the hexagonal TiAg2 (10-11) surface (No. 191) (6.7 Å thick) was studied in HISS (remark: doubtful: it includes the strain energy of another functional's geometry), where its surface energy equals 1.18 J/m2.
The (100) surface of CoNi4 (C2/m) (7.1 Å film) was studied in DFT-PBEsol, where its mean distance to the nearest neighbour equals 2.390 Å, its distance between the film's outermost nuclei equals 6.159 Å and its shortest distance between two atoms equals 2.369 Å.
Ruthenium incorporated on the calcium sublattice in K2NiF4-type Ca2SiO4 (No. 139) (1 out of 10) was studied in DFT-PBEsol, where its substitution energy equals 8.76 eV.
Within PET-OMat-S (machine-learned potential), gallium incorporated on the aluminum sublattice (8-fold site) in tetragonal Ir5ZnAl4 (No. 123) (1 out of 16) is found to have a substitution energy of 1.22 eV.
Within DFT-PBEsol, neutral antisite thallium on the phosphorus sublattice in tetragonal Pt5TlP (No. 123) (pure-element reservoirs, 28-atom supercell) is found to have a formation energy of 3.59 eV.
Within DFT-HSE06, cadmium incorporated on the magnesium sublattice in tetragonal MgHfBi (No. 139) (10% Cd doping) is found to have a density of states within about 0.4 eV of the Fermi level of 0.363 states/eV per atom.
A neutral La vacancy (next to 1 Al and 6 Sn) in La4AlSn3 (Pmm2) (32-atom cell) was studied in DFT-HSE06, where its density of states within about 0.4 eV of the Fermi level equals 0.628 states/eV per atom.
A neutral K vacancy (8-fold site) in K4PbF6 (R-3c) (44-atom cell, from the pure elements) was studied in MACE-MPA-0 (machine-learned potential), where its formation energy equals 2.84 eV.
AuCu3-type USn3 was studied in DFT-r2SCAN (remark: not the ground state; doubtful), where its net magnetic moment equals 0.53 μB/atom.
SrLaIr (P3m1) was studied in DFT-r2SCAN, where its density of states within about 0.4 eV of the Fermi level equals 0.511 states/eV per atom.
Within GAM, the (010) surface of Ba4GeBr4 (C2/m) (9.5 Å film) (remark: doubtful: it includes the strain energy of another functional's geometry) is found to have a surface energy of 0.33 J/m2.
Within DFT-HSE06, hexagonal Ti4SnN2O (No. 187) (remark: doubtful: it includes the strain energy of another functional's geometry) is found to have a formation energy of -1.63 eV/atom.
the tetragonal Y5Te (110) surface (No. 123) (8.0 Å thick) was studied in DFT-HSE06, where its density of states within about 0.2 eV of the Fermi level equals 0.988 states/eV per atom.
Within BEEF-vdW, tetragonal Ba2IrPt3Ge4 (No. 115) is found to have a density of states within about 0.4 eV of the Fermi level of 0.576 states/eV per atom.
hexagonal RhAl3 (No. 194) was studied in AM05, where its density of states within about 0.4 eV of the Fermi level equals 0.225 states/eV per atom.
Within DFT-PBEsol, monoclinic Co2Pd3Ni4 (No. 12) is found to have a volume of 11.9 Å³/atom.